{"formula": "LaMg₂Si₂", "sg": "P3̄m1, #164", "xc": "SevenNet-0 (machine-learned potential)", "mean atomic volume [Å^3/atom]": 24.8}
{"formula": "C₃TaTi₃", "sg": "Cmcm, #63", "case": "-0.8% isotropic strain within the (010) plane", "xc": "DFT-PBEsol", "mean atomic volume [Å^3/atom]": 11.2}
{"formula": "Pt₄Ru₅", "sg": "I4/mmm, #139", "xc": "DFT-PBEsol", "mean atomic volume [Å^3/atom]": 14.0}
{"formula": "ordered CdS₀.₄Se₀.₆", "sg": "I4/mmm, #139", "xc": "DFT-r2SCAN", "mean atomic volume [Å^3/atom]": 22.0}